Calculated properties

According to HSE06, La5InTe4 in I4/m has an electronic density of states near the Fermi level (within about 0.4 eV) of 0.379 states/eV per atom.
At the SevenNet-0 (machine-learned potential) level, Hf2TaGe2 in P4/mbm shows a bulk modulus of 155 GPa.